Computed values

With HSE12s, we obtain for Nb8TeS3 in I4mm (remark: doubtful: it includes the strain energy of another functional's geometry) an energy relative to the composition-weighted average of Nb2Te and Nb2S in their P4/nmm forms of 1.379 meV/atom.